{"formula": "Bi4BaO6Br2", "sg": "I4/mmm", "xc": "r2SCAN + spin-orbit coupling", "remark": "The undoped crystal's own electrons and holes change the coefficient by 10 μV/K or more up to 10²¹ per cm³ at 300 K, up to 10²¹ at 600 K and up to 10²¹ at 900 K, and the second set's often at heavier doping and lower temperature too. Those values, of which some even have their sign reversed, hang on the overlap, and on giving electrons and holes the same relaxation time. r2SCAN can close a real gap. HSE06 gives these bands a gap of 0.05 eV", "intrinsic thermopower at 300 K with a scattering rate proportional to the density of states [uV/K]": -74, "intrinsic thermopower at 600 K with a scattering rate proportional to the density of states [uV/K]": -95, "intrinsic thermopower at 900 K with a scattering rate proportional to the density of states [uV/K]": -86}
{"formula": "Na2AuBi", "sg": "Cmcm", "xc": "r2SCAN + spin-orbit coupling", "remark": "The undoped crystal's own electrons and holes change the coefficient by 10 μV/K or more up to 10¹⁸ per cm³ at 300 K, up to 10¹⁹ at 600 K and up to 10²⁰ at 900 K, and the second set's often at heavier doping and lower temperature too. Those values hang on the gap, and on giving electrons and holes the same relaxation time. r2SCAN usually makes a gap too narrow. HSE06 gives these bands a gap of 0.39 eV", "intrinsic thermopower at 300 K with a scattering rate proportional to the density of states [uV/K]": -76, "intrinsic thermopower at 600 K with a scattering rate proportional to the density of states [uV/K]": -94, "intrinsic thermopower at 900 K with a scattering rate proportional to the density of states [uV/K]": -86}